DFT results

Task: estimate the r²SCAN+rVV10 result for YInSe3 (space group Pnma) (remark: no self-trapped carrier was found).
Answer: self-trapping energy for holes 0.00 eV